DFT results

Ta2Cr3C2 (I4/mmm) by r2SCAN -> magnetization M 0.38 μ_B/atom